Crystal & Symmetry & Case & Method & Result \\
\hline
CrB-type ScSi & - & - & r2SCAN meta-GGA & shear modulus μ 76 GPa; tensile modulus 185 GPa \\
Ca2 O8 Ti3 & Cmmm & - & r2SCAN+rVV10 & theoretical density 4.00 g/cm3; E_hull (compound itself excluded from the hull) 83 meV atom⁻¹; E_coh 6.63 eV per atom \\
P4 Si3 & P21/m & - & HSE06 hybrid DFT & calculated minimum direct band gap 1.47 eV \\
Al2 B3 & P-31m & - & r2SCAN meta-GGA & theoretical density 2.90 g/cm3; E_hull (compound itself excluded from the hull) 35 meV atom⁻¹; E_coh 5.17 eV per atom; Fermi-level density of states 0.19 per eV per atom \\
Ag1 Cs1 Te1 & C2/m & - & HSE06 hybrid DFT & calculated minimum direct band gap 1.65 eV; calculated Eg (with SOC) 1.53 eV \\
NbMnB4 & P6/mmm & - & r2SCAN meta-GGA & theoretical density 6.16 g/cm3; E_hull (compound itself excluded from the hull) 32 meV atom⁻¹; E_coh 6.28 eV per atom; Fermi-level density of states 0.28 per eV per atom \\
In2 Mg1 N4 Sn1 & Pmn21 & - & r2SCAN+rVV10 & net magnetization 0.00 μB/atom \\
Na1 Nb1 Te2(10-10) surface & P63/mmc & - & r2SCAN meta-GGA & work function 3.55 eV \\
B4 Sc1 Ta1 & Immm & spin-orbit: if heavy & the Boltzmann equation for a metal (on r2SCAN's electron-phonon coupling, with PBEsol's spin-orbit correction) & electron-phonon resistivity ρe-ph at T = 300 K 7.91 uOhm cm; electrical resistivity due to phonon scattering at 300 K in the direction of highest conductivity (r²SCAN plus any spin-orbit coupling correction) 7.53 uOhm cm; resistivity anisotropy ρ_max/ρ_min (r2SCAN, with any spin-orbit correction) 1.12; electron λ_mfp (300 K, r2SCAN, any SOC correction applied) 28.3 nm; Drude relaxation time at 300 K (r2SCAN, with any spin-orbit correction) 33.2 fs; r2SCAN square-wire resistivity ρ (w = 8 nm, T = 300 K, any SOC correction included) 31.0 uOhm cm \\
N3 Sc1 Zr2 & Pnnm & - & r2SCAN meta-GGA & net magnetization 0.00 μB/atom \\
Bi1 Sb2 Sc3 & Immm & - & r2SCAN, harmonic & r2SCAN frequency of the lowest optical mode at Γ (negative values denote imaginary frequencies) 65 cm-1; r2SCAN maximum zone-center phonon frequency without the nonanalytic correction 213 cm-1; r2SCAN minimum phonon frequency ω_min over cell-doubling modes (< 0 if imaginary) 44 cm-1; r²SCAN minimum phonon frequency (negative if imaginary, otherwise set to 0) 0 cm-1; r²SCAN maximum phonon frequency ω_max 238 cm-1; ⟨ωph⟩ (r2SCAN) 143 cm-1 \\
As4 Ga4 Hg1 Te1 & P1 & - & r2SCAN+rVV10 & theoretical density 6.11 g/cm3; E_hull (compound itself excluded from the hull) 52 meV atom⁻¹; E_coh 3.09 eV per atom \\